DFT results

PBE predicts that C15b Ni5Zr (-1.6% biaxial strain in the (111) plane) has a lattice constant a of 6.662 Å, a density of 8.648 g/cm³, a mean distance to the nearest neighbour of 2.463 Å, a shortest distance from Ni to its first shell of neighbours of 2.316 Å, a longest distance from Ni to its first shell of neighbours of 2.932 Å and a strain normal to the (111) plane of 1.291 %. As measured, unstrained Ni5Zr (AuBe5 type, F-43m) has a = 6.707 Å (powder).

r2SCAN predicts that SnTiBa2O6 (P4/mmm, No. 123) (+2% biaxial strain in the (110) plane) has a lattice constant a of 5.765 Å, a lattice constant c of 4.160 Å, a density of 6.454 g/cm³, a mean distance to the nearest neighbour of 2.188 Å, a shortest distance from Ti to its first shell of neighbours of 1.951 Å and a longest distance from Ti to its first shell of neighbours of 2.080 Å.

PBE gives Cr4Mo4CN7 (P3m1, No. 156) (-1% biaxial strain in the (0001) plane) (remark: doubtful) a lattice constant a of 2.756 Å, a lattice constant c of 21.90 Å, a density of 8.089 g/cm³, a mean distance to the nearest neighbour of 2.070 Å, a shortest distance from Cr to its first shell of neighbours of 2.023 Å and a longest distance from Cr to its first shell of neighbours of 2.061 Å.

PBE predicts that InAuMg2 (Pmm2, No. 25) (+1% biaxial strain in the (010) plane) has a lattice constant a of 3.496 Å, a lattice constant b of 4.479 Å, a lattice constant c of 5.466 Å, a density of 6.992 g/cm³, a mean distance to the nearest neighbour of 2.915 Å and a shortest distance from In to its first shell of neighbours of 2.991 Å.

PBE gives Nb3Ga3N8 (Pm, No. 6) (+2% biaxial strain in the (100) plane) a lattice constant a of 8.058 Å, a lattice constant b of 3.414 Å, a lattice constant c of 8.408 Å, a density of 4.870 g/cm³, a mean distance to the nearest neighbour of 1.940 Å and a shortest distance from Ga to its first shell of neighbours of 1.916 Å.

PBE gives Ga2Co3Fe3C (P4mm, No. 99) a lattice constant a of 3.753 Å, a lattice constant c of 7.142 Å, a density of 8.186 g/cm³, a mean distance to the nearest neighbour of 2.177 Å, a shortest distance from Ga to its first shell of neighbours of 2.566 Å and a longest distance from Ga to its first shell of neighbours of 2.658 Å.

LDA gives Sn2AgAuLi2 (P-6m2, No. 187) a lattice constant a of 4.633 Å, a lattice constant c of 5.939 Å, a density of 8.365 g/cm³, a mean distance to the nearest neighbour of 2.768 Å, a shortest distance from Sn to its first shell of neighbours of 2.675 Å and a longest distance from Sn to its first shell of neighbours of 3.063 Å.

PBE+D3(BJ) predicts that W3TaS6Te2 (P3m1, No. 156) (-0.75% uniaxial strain along [1-100]) has a lattice constant a of 3.215 Å, a lattice constant c of 25.31 Å, a density of 8.600 g/cm³, a mean distance to the nearest neighbour of 2.478 Å, a shortest distance from S to its first shell of neighbours of 2.400 Å and a longest distance from S to its first shell of neighbours of 2.433 Å.

PBEsol gives Cr3WO8 (Cmmm, No. 65) (+1.6% biaxial strain in the (001) plane) a lattice constant a of 6.433 Å, a lattice constant b of 6.572 Å, a lattice constant c of 5.783 Å, a density of 6.354 g/cm³, a mean distance to the nearest neighbour of 1.920 Å and a shortest distance from Cr to its first shell of neighbours of 1.899 Å.

r2SCAN gives Si5Ge4Sn (R3m, No. 160) (at 2 GPa) a lattice constant a of 3.948 Å, a lattice constant c of 48.65 Å, a density of 4.169 g/cm³, a mean distance to the nearest neighbour of 2.397 Å, a shortest distance from Ge to its first shell of neighbours of 2.380 Å and a longest distance from Ge to its first shell of neighbours of 2.522 Å.

PBEsol gives Hg4S2TeSe (P-4m2, No. 115) (+1.2% biaxial strain in the (110) plane) a lattice constant a of 4.317 Å, a lattice constant c of 24.64 Å, a density of 7.763 g/cm³, a mean distance to the nearest neighbour of 2.618 Å, a shortest distance from Te to its first shell of neighbours of 2.790 Å and a longest distance from Te to its first shell of neighbours of 2.793 Å.

PBEsol predicts that SrZrCo4Ge4 (C2/m) (+2.25% biaxial strain in the (010) plane) has a lattice constant a of 11.06 Å, a lattice constant b of 3.821 Å, a lattice constant c of 7.965 Å, a density of 7.444 g/cm³, a mean distance to the nearest neighbour of 2.440 Å and a shortest distance from Ge to its first shell of neighbours of 2.284 Å.